Calculated properties

crystal; system; method; remark; shortest bond length Mo-Mo [Å]; longest bond length Mo-Mo [Å]; bond length Mo-F (to the adsorbate) [Å]
pristine Mo(110); "surface Mo atom (bonded to 10 Mo, and to F of the adsorbate; 0.1 Å above the adsorbate-free surface's top heavy atom) beside reacted SiMe3F (split into C2H6FSi (on Mo) and CH3 (on Mo)), surface coverage 0.89 nm⁻²"; r2SCAN+rVV10; other products may be lower; 2.68; 3.19; 2.32